Simulation summary

Crystal  System  Theory  Remark  Activation barrier from the adsorbed state [eV]
bare TiN(100)  reaction CCTBA → Co2(CO)5(C6H10)* + CO* (CCTBA = dicobalt hexacarbonyl tert-butylacetylene) at a full inhibitor layer of butanethiol (bound by BuSH → C4H9S* + ½ H2; 5.6 per nm²), 1.78 nm² cell  r²SCAN+rVV10  not checked against measurements; from a constrained structure, not a true saddle; its electronic state is in doubt; the reference layer relaxed to a lower form  6.59